Computed values

a shorted capacitor of polar (Pca21) Hf0.5Zr0.5O2 (111) between Pt(111) electrodes, 6 cation planes thick, ordered alloy, fcc Pt strained to fit the film, abrupt single-domain model, polarization counted from cubic fluorite, with 1/2 O removed and 1/2 N added for each outermost cation at its top interface, polarized away from the top interface | r²SCAN+rVV10 (remark: not checked against measurements; an energy is sensitive to the k-mesh; an electrode reconstructed in the reference capacitor; includes any change in the interface's reconstruction) | energy change from the stoichiometric interface (relative to O2 and N2 at 0 K, uncorrected): 3.32 eV per O replaced